DFT results

compound  symmetry  case  functional  remark  result
wurtzite aluminum nitride  #186  Zn–H defect pair (Zn_Al–H_i), charge -1, spin 1/2, about Cs symmetry, nucleus: N with 4 Al at 1.88 to 1.91 Å, 2.33 Å from the atom with the most spin  PBEsol on HSE06 geometries  this charge is never the stable one  a_iso(¹⁴N) 7.46 MHz; ¹⁴N dipolar HFCC A_dip (A∥ = A_iso + 2A_dip) 2.83 MHz; ¹⁴N nuclear quadrupole coupling constant -0.08 MHz; Voronoi spin population of the atom 0.054 electrons
boron nitride  #216  C–Mg defect pair (C_N–Mg_B), charge -1, spin 1/2, about C3v symmetry, nucleus: N with 4 B at 1.55 to 1.58 Å, 2.6 Å from the atom with the most spin, mean of 6 alike  DD-PBE0 on HSE06 geometries  -  a_iso(¹⁴N) 1.06 MHz; ¹⁴N dipolar HFCC A_dip (A∥ = A_iso + 2A_dip) 0.40 MHz; Voronoi spin population of the atom 0.004 electrons
α-gallium nitride  -  substitutional Ir impurity at the Ga site (Ir_Ga), charge +1, spin 1/2, about Cs symmetry, nucleus: N with 1 Ir at 1.97 Å and 3 Ga at 1.98 to 1.99 Å, 1.97 Å from the atom with the most spin  DD-PBE0 on HSE06 geometries  -  a_iso(¹⁴N) 0.38 MHz; ¹⁴N dipolar HFCC A_dip (A∥ = A_iso + 2A_dip) 3.01 MHz; ¹⁴N nuclear quadrupole coupling constant 2.61 MHz; Voronoi spin population of the atom 0.056 electrons